Simulation summary

Q: What does r2SCAN meta-GGA give for monoclinic SrZrAsPO₈ (Cm) (remark: doubtful)?
A: The hole eff. mass (directional harmonic avg.) is 4.944 m_e.

Task: estimate the SG4 result for monoclinic Mg₄CdO₅ (C2/m) (remark: doubtful).
Answer: hole eff. mass (directional harmonic avg.) 1.952 m_e

Q: What does WC give for rhombohedral KClF₆ (R3̄)?
A: The hole eff. mass (directional harmonic avg.) is 4.274 m_e.

Q: What does SCAN give for orthorhombic KRbMg₂Ag₂Te₄ (C222) (remark: doubtful)?
A: The hole eff. mass (directional harmonic avg.) is 0.792 m_e.

Task: estimate the r2SCAN meta-GGA result for monoclinic InGaAlP₃ (Cc).
Answer: hole eff. mass (directional harmonic avg.) 0.270 m_e

Task: estimate the DFT (PBEsol) result for monoclinic NaTlFe₂O₄ (C2) (remark: doubtful).
Answer: hole eff. mass (directional harmonic avg.) 2.357 m_e

Q: What does r2SCAN meta-GGA give for monoclinic K₂ScSbTe₂S₂ (P2/m) (remark: doubtful)?
A: The hole eff. mass (directional harmonic avg.) is 0.479 m_e.

Q: What does DFT (PBEsol) give for ZnTl2SiSe4 (I-42m)?
A: The hole eff. mass (directional harmonic avg.) is 0.504 m_e, the Voigt–Reuss–Hill shear modulus is 14.89 GPa, the E_VRH is 38.85 GPa, the single-crystal elastic constant C11 is 48.88 GPa and the single-crystal elastic constant C12 is 22.16 GPa.

Task: estimate the DFT (PBEsol) result for trigonal Li₃Ag₂AuAt₆ (P31m).
Answer: hole eff. mass (directional harmonic avg.) 0.257 m_e, Voigt–Reuss–Hill shear modulus 4.28 GPa, E_VRH 12.01 GPa, frequency of the highest optical mode at Γ in the computed cell 289.6 cm^-1, excess enthalpy over a mechanical mixture of P3m1 LiAgAt₂ and P3m1 LiAuAt₂ 2.421 meV atom⁻¹ and Poisson's ratio (Hill) 0.403

Task: estimate the r2SCAN meta-GGA result for monoclinic Bi₄Te₄SeS (P2/m).
Answer: hole eff. mass (directional harmonic avg.) 0.192 m_e

Q: What does DFT (PBEsol) give for monoclinic Cs₂KAu₃Br₆ (C2/m) (remark: doubtful)?
A: The hole eff. mass (directional harmonic avg.) is 1.819 m_e.

Task: estimate the TASK result for ScAl4As5 (I-4).
Answer: hole eff. mass (directional harmonic avg.) 0.655 m_e

Task: estimate the r2SCAN meta-GGA result for triclinic Zn₂SnSiSbAs₃ (P1).
Answer: hole eff. mass (directional harmonic avg.) 0.118 m_e

Task: estimate the DFT (PBEsol) result for monoclinic SrCu₂GeS₂Se₂ (C2).
Answer: hole eff. mass (directional harmonic avg.) 1.448 m_e

Q: What does DFT (PBEsol) give for RbSnS2F (P21/m) (remark: doubtful)?
A: The hole eff. mass (directional harmonic avg.) is 2.550 m_e.

Q: What does DFT-LDA give for Na2CaCl4 (Cmmm)?
A: The hole eff. mass (directional harmonic avg.) is 1.443 m_e, the Voigt–Reuss–Hill shear modulus is 12.89 GPa, the E_VRH is 32.58 GPa, the Poisson's ratio (Hill) is 0.263 and the isotropic aggregate VP is 4.159 km/s.

Q: What does r2SCAN meta-GGA give for trigonal CaInGeH (P3m1)?
A: The hole eff. mass (directional harmonic avg.) is 0.670 m_e.

Task: estimate the DFT (PBEsol) result for triclinic RbCdSbBr₃Cl₃ (P1) (remark: doubtful).
Answer: hole eff. mass (directional harmonic avg.) 3.730 m_e

Q: What does TASK give for tetragonal Zn₃SnSe₄ (I4̄2m)?
A: The hole eff. mass (directional harmonic avg.) is 0.699 m_e.

Q: What does LDA (VWN) give for rhombohedral CaMgSn₂O₆ (R3) (remark: doubtful)?
A: The hole eff. mass (directional harmonic avg.) is 2.986 m_e.

Q: What does r²SCAN+rVV10 give for monoclinic InIBr₂ (Cm) (remark: doubtful)?
A: The hole eff. mass (directional harmonic avg.) is 1.249 m_e.

Q: What does DFT (PBEsol) give for triclinic BaSr₂NiS₂O₂ (P1) (remark: doubtful: the gap is so narrow that the bands may be inverted)?
A: The hole eff. mass (directional harmonic avg.) is 4.099 m_e.

Q: What does rev-vdW-DF2 give for GaAsSiS (P3m1)?
A: The hole eff. mass (directional harmonic avg.) is 0.323 m_e, the Voigt–Reuss–Hill shear modulus is 21.71 GPa, the E_VRH is 53.68 GPa, the single-crystal elastic constant C11 is 120.9 GPa and the single-crystal elastic constant C12 is 26.34 GPa.

Task: estimate the DFT (PBEsol) result for rhombohedral HgIn₄P₄S (R3m).
Answer: hole eff. mass (directional harmonic avg.) 0.111 m_e

Task: estimate the r2SCAN meta-GGA result for monoclinic CdHgZn₂TeSe₃ (Cm).
Answer: hole eff. mass (directional harmonic avg.) 0.173 m_e, frequency of the highest optical mode at Γ in the computed cell 194.6 cm^-1 and excess enthalpy over a mechanical mixture of P4̄2m CdHgZn₂Se₄ and P4̄2m CdHgZn₂Te₄ 13.58 meV atom⁻¹

Task: estimate the TM result for cubic NaTaF₆ (Fm3̄m) (remark: doubtful).
Answer: hole eff. mass (directional harmonic avg.) 5.126 m_e

Task: estimate the DFT (PBEsol) result for monoclinic Cd₃HgS₃Se (Pm).
Answer: hole eff. mass (directional harmonic avg.) 0.151 m_e, Voigt–Reuss–Hill shear modulus 16.25 GPa, E_VRH 44.60 GPa, Poisson's ratio (Hill) 0.372, isotropic aggregate VP 3.725 km/s and polycrystalline transverse sound velocity 1.679 km/s

Q: What does r2SCAN meta-GGA give for BiVO4 (C2/m)?
A: The hole eff. mass (directional harmonic avg.) is 2.024 m_e.

Task: estimate the r2SCAN meta-GGA result for trigonal NaIrSe₂ (P3̄m1).
Answer: hole eff. mass (directional harmonic avg.) 0.953 m_e

Q: What does DFT (PBEsol) give for monoclinic KLi₂SbSeS₃ (Cm)?
A: The hole eff. mass (directional harmonic avg.) is 1.284 m_e, the Voigt–Reuss–Hill shear modulus is 13.32 GPa, the E_VRH is 34.05 GPa, the frequency of the highest optical mode at Γ in the computed cell is 368.8 cm^-1, the excess enthalpy over a mechanical mixture of I4̄2m KLi₂SbSe₄ and I4̄2m KLi₂SbS₄ is 2.351 meV atom⁻¹ and the Poisson's ratio (Hill) is 0.278.

Q: What does rVV10 give for trigonal HfZrPtS₆ (P3m1)?
A: The hole eff. mass (directional harmonic avg.) is 0.858 m_e, the Voigt–Reuss–Hill shear modulus is 27.89 GPa, the E_VRH is 68.94 GPa, the single-crystal elastic constant C11 is 148.8 GPa and the single-crystal elastic constant C12 is 34.49 GPa.

Q: What does DFT (PBEsol) give for cubic LiYPdGe (F4̄3m)?
A: The hole eff. mass (directional harmonic avg.) is 0.250 m_e, the Voigt–Reuss–Hill shear modulus is 42.93 GPa, the E_VRH is 112.3 GPa, the single-crystal elastic constant C11 is 135.5 GPa and the single-crystal elastic constant C12 is 78.80 GPa.